Computed values

We ran RPBE//r2SCAN+rVV10 on the etch step (*O)Si(OH)3 + H3PO4(g) → *OH + Si(OH)3(OPO(OH)2)(g) (H3PO4 breaking the last Si-O back bond; once the site has reacted with 2 H2O) on OH-functionalized amorphous SiO2 at 4.1 OH/nm² (at the Si that starts bonded to O at 1.61, O at 1.61, O at 1.63 and O at 1.65 Å, whose 1.63 Å bond breaks, 1.45 nm² cell) (remark: not checked against measurements; one patch of a glass that a learned potential made; one site of one small amorphous model; the surface is metastable, as it has a lower form) and found that its adsorption energy ΔE_ads of the unreacted species (more negative = more strongly bound) is -0.35 eV, its overall reaction energy (isolated reactants to isolated products) is -0.16 eV, its final-state energy relative to the separated reactants (products still adsorbed) is 0.29 eV and its desorption energy of the gas-phase product is -0.45 eV.
We ran r2SCAN+rVV10 on the etch step (*Si)GeI3 + HCl(g) → *SiH + GeI3Cl(g) (HCl breaking the last Ge-Si back bond) on Si(111), with one H on each top Si atom (1.15 nm² cell) (remark: not checked against measurements) and found that its adsorption energy E_ads prior to reaction, with negative values for exothermic adsorption is -0.24 eV, its overall reaction energy, separated reactants to separated products is 0.08 eV, its E(adsorbed products) − E(separated reactants) is -0.18 eV and its product desorption energy is 0.25 eV.